{"compound": "Sr2La6Cu3IrO16", "space_group": "C2/m, #12", "method": "r²SCAN", "m*_DOS (electrons) [m_0]": 3.2, "effective density of states in the conduction band at room temperature [cm^-3]": 1.5e+20, "energy distance to the next-lowest conduction band with the same spin orientation [eV]": 0.33, "energy distance to the bottom of the conduction band of opposite spin [eV]": 0.58, "m_h* [m_0]": 13, "DOS effective mass m*_DOS (holes) [m_0]": 7.4}
{"compound": "VCo4Ni2", "space_group": "P1, #1", "method": "r²SCAN", "average Bader volume per V atom [Å³]": 9.2, "average Bader volume per Co atom [Å³]": 11.1, "average Bader volume per Ni atom [Å³]": 11.3}
{"compound": "Ti3CrRu4", "space_group": "P4/mmm", "method": "r²SCAN", "electric field gradient V_zz at Cr [×10²¹ V/m²]": 1.77, "(V_xx − V_yy)/V_zz at the Cr site": 0.24, "magnitude of e²qQ/h at the Cr site [MHz]": 6.44, "position of the highest-frequency peak in the chromium NQR spectrum [MHz]": 3.25}
{"compound": "Sr2Pd4ZnGe3", "space_group": "P-4m2, #115", "method": "r²SCAN", "magnitude of e²qQ/h at the Zn site [MHz]": 9.88, "position of the highest-frequency peak in the zinc NQR spectrum [MHz]": 2.96}
{"compound": "Cs2Sb2Se5", "space_group": "P-1", "method": "r²SCAN+rVV10", "magnitude of e²qQ/h at the Sb site [MHz]": 258, "position of the highest-frequency peak in the antimony NQR spectrum [MHz]": 74.7}
{"compound": "Rb2Zn3O4", "space_group": "C2/c, #15", "method": "r²SCAN", "electric field gradient V_zz at Rb [×10²¹ V/m²]": -6.67, "(V_xx − V_yy)/V_zz at the Rb site": 0.45, "magnitude of e²qQ/h at the Rb site [MHz]": 21.5, "position of the highest-frequency peak in the rubidium NQR spectrum [MHz]": 11.1}
{"compound": "ScTi4Ir5", "space_group": "P4/mmm, #123", "method": "r²SCAN", "Fermi-level DOS including spin-orbit effects [per eV per atom]": 0.82, "binding energy per atom relative to free atoms (SOC included) [eV per atom]": 6.41}
{"compound": "Na2CrNpO6", "space_group": "P21/c, #14", "method": "HSE", "calculated min. direct gap [eV]": 2.17}